First-principles data

formula  symmetry  theory  bulk modulus [GPa]
Rb2HgP  R-3m  r²SCAN+rVV10  18